DFT results

Compound	Symmetry	System	Theory	Remark	Result
CdRh2Se4	Fd-3m, No. 227	interstitial H atom	r2SCAN, against HSE06's band edges	-	donor ionization energy ΔED from the conduction band edge 0.41 eV; acceptor level of interstitial hydrogen above the valence-band maximum 1.11 eV; trap depth of the deepest defect level, relative to the nearest band edge 0.41 eV
K2ZnO2	Ibam, No. 72	N-on-O substitution	r2SCAN+rVV10, against HSE06's band edges	-	donor ionization energy ΔED from the conduction band edge 2.99 eV; dopant acceptor level above the valence band maximum 2.49 eV; trap depth of the deepest defect level, relative to the nearest band edge 1.32 eV
Cd4SiTe6	Cc, No. 9	interstitial H atom	a hydrogen-like model (on r2SCAN+rVV10's band mass)	a hydrogen-like estimate	donor ionization energy ΔED from the conduction band edge 0.02 eV; trap depth of the deepest defect level, relative to the nearest band edge 0.02 eV
MgIr2Se4	Fd-3m, No. 227	interstitial H atom	r2SCAN, against HSE06's band edges	-	donor ionization energy ΔED from the conduction band edge 0.95 eV; acceptor level of interstitial hydrogen above the valence-band maximum 0.89 eV; trap depth of the deepest defect level, relative to the nearest band edge 0.89 eV
SrSnS2	P21/c	interstitial H	r2SCAN+rVV10, against HSE06's band edges	-	donor ionization energy ΔED from the conduction band edge 0.85 eV; acceptor level of interstitial hydrogen above the valence-band maximum 1.00 eV; trap depth of the deepest defect level, relative to the nearest band edge 0.85 eV
Na5Sr2Sb3	I4/mmm	interstitial H	r2SCAN, against HSE06's band edges	-	donor ionization energy ΔED from the conduction band edge 0.97 eV; acceptor level of interstitial hydrogen above the valence-band maximum 0.37 eV; trap depth of the deepest defect level, relative to the nearest band edge 0.37 eV
Rb2Sn2O3	Cmcm	interstitial H	r2SCAN, against HSE06's band edges	-	donor ionization energy ΔED from the conduction band edge 1.14 eV; acceptor level of interstitial hydrogen above the valence-band maximum 1.13 eV; trap depth of the deepest defect level, relative to the nearest band edge 1.13 eV
LiSr2Cu3Se4	Pmn2_1, No. 31	interstitial H atom	r2SCAN+rVV10, against HSE06's band edges	-	donor ionization energy ΔED from the conduction band edge 1.52 eV; acceptor ionization energy 1.12 eV; trap depth of the deepest defect level, relative to the nearest band edge 0.84 eV
cubic ThO2	-	Y-on-Th substitution	r2SCAN, against HSE06's band edges	-	donor ionization energy ΔED from the conduction band edge 5.30 eV; acceptor ionization energy 0.82 eV; trap depth of the deepest defect level, relative to the nearest band edge 0.82 eV
InAlS3	P6_1, No. 169	P-on-S substitution	r2SCAN, against HSE06's band edges	-	donor ionization energy ΔED from the conduction band edge 2.45 eV; acceptor ionization energy 1.60 eV; trap depth of the deepest defect level, relative to the nearest band edge 1.60 eV
KYTe2	R-3m	interstitial H	r2SCAN+rVV10, against HSE06's band edges	-	donor ionization energy ΔED from the conduction band edge 1.06 eV; acceptor level of interstitial hydrogen above the valence-band maximum 0.92 eV; trap depth of the deepest defect level, relative to the nearest band edge 0.92 eV
Cs2Cu2ZrTe4	C222, No. 21	interstitial H atom	r2SCAN, against HSE06's band edges	-	donor ionization energy ΔED from the conduction band edge 1.24 eV; acceptor ionization energy 1.10 eV; trap depth of the deepest defect level, relative to the nearest band edge 0.87 eV
PX-phase PbTiO3	-	Tl-on-Pb substitution	r2SCAN, against HSE06's band edges	-	donor ionization energy ΔED from the conduction band edge 2.37 eV; acceptor ionization energy 1.14 eV; trap depth of the deepest defect level, relative to the nearest band edge 1.14 eV
Hg2CdZnS4	I-4	In on Cd's site	a hydrogen-like model (on r2SCAN+rVV10's band mass)	a hydrogen-like estimate	donor ionization energy ΔED from the conduction band edge 0.01 eV; trap depth of the deepest defect level, relative to the nearest band edge 0.01 eV
Rb2AgSbCl6	P2_1/c, No. 14	interstitial H atom	r2SCAN+rVV10, against HSE06's band edges	-	donor ionization energy ΔED from the conduction band edge 1.47 eV; acceptor ionization energy 1.03 eV; trap depth of the deepest defect level, relative to the nearest band edge 1.03 eV
Föppl-structure Li2O2	-	interstitial H atom	r2SCAN, against HSE06's band edges	-	donor ionization energy ΔED from the conduction band edge 4.11 eV; acceptor level of interstitial hydrogen above the valence-band maximum 1.23 eV; trap depth of the deepest defect level, relative to the nearest band edge 1.23 eV
LuAgTe2	P-42_1m, No. 113	interstitial H atom	r2SCAN+rVV10, against HSE06's band edges	-	donor ionization energy ΔED from the conduction band edge 0.81 eV; acceptor level of interstitial hydrogen above the valence-band maximum 0.61 eV; trap depth of the deepest defect level, relative to the nearest band edge 0.61 eV
Cs3As5O9	P31m, No. 157	Ge-on-As substitution	r2SCAN, against HSE06's band edges	-	donor ionization energy ΔED from the conduction band edge 2.05 eV; acceptor ionization energy 2.41 eV; trap depth of the deepest defect level, relative to the nearest band edge 2.05 eV
ZnAl2S4	P2_1, No. 4	P-on-S substitution	r2SCAN, against HSE06's band edges	-	donor ionization energy ΔED from the conduction band edge 3.83 eV; dopant acceptor level above the valence band maximum 0.93 eV; trap depth of the deepest defect level, relative to the nearest band edge 0.93 eV
LiAlTe2	I-42d	Sb on Te's site	r2SCAN+rVV10, against HSE06's band edges	-	donor ionization energy ΔED from the conduction band edge 2.56 eV; dopant acceptor level above the valence band maximum 1.27 eV; trap depth of the deepest defect level, relative to the nearest band edge 1.27 eV
Ac2HfTe5	Pnma, No. 62	interstitial H atom	r2SCAN, against HSE06's band edges	-	donor ionization energy ΔED from the conduction band edge 0.70 eV; acceptor ionization energy 0.46 eV; trap depth of the deepest defect level, relative to the nearest band edge 0.46 eV
As2TeSe2	P21/c	interstitial H	r2SCAN+rVV10, against HSE06's band edges	-	donor ionization energy ΔED from the conduction band edge 0.75 eV; acceptor level of interstitial hydrogen above the valence-band maximum 0.89 eV; trap depth of the deepest defect level, relative to the nearest band edge 0.75 eV
α-Pb3V2O8	C2	Tl on Pb's site	r2SCAN, against HSE06's band edges	-	donor ionization energy ΔED from the conduction band edge 3.01 eV; acceptor ionization energy 1.07 eV; trap depth of the deepest defect level, relative to the nearest band edge 1.07 eV
Rb2SiS3	C2/m, No. 12	P-on-S substitution	r2SCAN+rVV10, against HSE06's band edges	-	donor ionization energy ΔED from the conduction band edge 2.84 eV; dopant acceptor level above the valence band maximum 1.82 eV; trap depth of the deepest defect level, relative to the nearest band edge 1.82 eV
KTl3UO5	P21/m	N on O's site	r2SCAN, against HSE06's band edges	-	donor ionization energy ΔED from the conduction band edge 2.15 eV; EA − EV of the dopant 0.75 eV; trap depth of the deepest defect level, relative to the nearest band edge 0.75 eV
LiAlS2	P1	P on S's site	r2SCAN, against HSE06's band edges	-	donor ionization energy ΔED from the conduction band edge 3.21 eV; dopant acceptor level above the valence band maximum 1.44 eV; trap depth of the deepest defect level, relative to the nearest band edge 1.44 eV
SbPO4	P2_1/m, No. 11	Si-on-P substitution	r2SCAN+rVV10, against HSE06's band edges	-	donor ionization energy ΔED from the conduction band edge 5.46 eV; dopant acceptor level above the valence band maximum 1.16 eV; trap depth of the deepest defect level, relative to the nearest band edge 1.16 eV
CsCaSb	P4/nmm, No. 129	interstitial H atom	r2SCAN+rVV10, against HSE06's band edges	-	donor ionization energy ΔED from the conduction band edge 1.30 eV; acceptor level of interstitial hydrogen above the valence-band maximum 1.07 eV; trap depth of the deepest defect level, relative to the nearest band edge 1.07 eV
CuAlTe2	Cmmm, No. 65	interstitial H atom	r2SCAN, against HSE06's band edges	-	donor ionization energy ΔED from the conduction band edge 1.01 eV; acceptor level of interstitial hydrogen above the valence-band maximum 0.62 eV; trap depth of the deepest defect level, relative to the nearest band edge 0.62 eV
Cu2Zn2O3	C2, No. 5	N-on-O substitution	r2SCAN, against HSE06's band edges	-	donor ionization energy ΔED from the conduction band edge 1.70 eV; acceptor ionization energy 1.27 eV; trap depth of the deepest defect level, relative to the nearest band edge 0.78 eV